r2SCAN gives LaPt2Ga2 (space group P4/nmm) a ħω_p of 4.45 eV, an RMS Fermi velocity of 4.70 ×10⁵ m/s, a bulk resistivity × electron mean free path of 12.5 ×10⁻¹⁶ Ω m², a lowest plasma frequency ω$_p$ of 2.52 eV, a largest principal plasma frequency of 5.15 eV and a ρλ product along the best axis of 9.41 ×10⁻¹⁶ Ω m².
r2SCAN predicts that tetragonal intermetallic La$_2$Pd$_5$Sn$_2$ (space group P4/mmm, No. 123) has a crystal density of 9.09 g/cm3.
r²SCAN+rVV10 predicts that cubic Cs$_2$PaNpSe$_6$ (cesium protactinium neptunium selenide) (space group Fm-3m, No. 225) has a net spin moment of 0.00 μ_B/atom.
r2SCAN gives orthorhombic intermetallic RhCuAuIn (space group Pmmm, No. 47) a lightness (L*) of 75, an a* coordinate in CIELAB color space of 1, a b* coordinate in CIELAB colour space of 1 and a CIELAB chroma of 1.
r2SCAN gives TaMoC (space group C2/m) a real part of the dielectric function at 633 nm of 2.9 and an Im(ε) at 633 nm of 24.
r2SCAN predicts that tetragonal La$_2$Ni$_4$CuP$_3$ (lanthanum nickel copper phosphide) (space group P-4m2, No. 115) has a lightness (L*) of 73, an a* coordinate in CIELAB color space of 2, a b* coordinate in CIELAB colour space of 1 and a CIELAB chroma of 2.
r²SCAN+U+rVV10 predicts that trigonal Mo$_3$SCl$_7$ (space group P3m1, No. 156) has an n-type DOS effective mass of 3.8 m_0, a conduction band effective density of states N$_c$ at room temperature of 1.8e+20 per cm³, an energy offset of the next same-spin conduction band of 0.17 eV, a spin splitting between the conduction band edges of 0.02 eV, a hole eff. mass of 1.9 m_0 and a DOS effective mass m*$_{DOS}$ (holes) of 1.2 m_0.
r²SCAN with spin–orbit coupling gives monoclinic BaAl$_4$O$_7$ (barium aluminum oxide) (space group C2/c, No. 15) a r²SCAN energy gap with spin-orbit interaction of 4.35 eV.